Calculated properties

At the r2SCAN level, HgAuCsO2 (Cmme, orthorhombic) (remark: doubtful) shows a harmonic mean of the directional hole effective masses of 2.113 m0.
At the HSE06+D3(BJ) level, C2H18CdN2O12S2 (P-1, triclinic) (at 1 gigapascals) shows a calculated min. direct gap of 6.728 eV and a harmonic mean of the directional hole effective masses of 3.409 m0.
At the LDA level, Cu3Pt2Co (Pmmm, orthorhombic) (remark: without LO-TO splitting) shows a maximum zone-center phonon frequency (no LO-TO splitting) of 249 1/cm.
At the TASK level, CoIrZrMg (P4/nmm, tetragonal) shows a calculated band-gap energy of 0.0 eV.
According to LDA, Au3Zr (Pmmn, orthorhombic) (+3% biaxial strain parallel to (010), zero out-of-plane strain) has a calculated band-gap energy of 0.0 eV.
According to rev-vdW-DF2, C3H5NTe2 (P-1) (remark: doubtful: it includes the strain energy of another functional's geometry) has a formation energy per atom of 0.1 eV atom⁻¹.
At the PBEsol level, V2FeS4 (C2/m, monoclinic) shows a density of states within about 0.2 eV of the Fermi energy of 0.700 states/eV per atom, a spin polarization near the Fermi level of -15.47 %, a Voigt–Reuss–Hill shear modulus of 88.76 GPa, an aggregate Young's modulus Y (VRH) of 215.2 GPa, a maximum spin magnetic moment on a single atom of 0.686 Bohr magnetons and a ν_VRH of 0.212.
According to r2SCAN, AgYTe2 (C2/m, monoclinic) has an electron effective mass of 0.70 m0.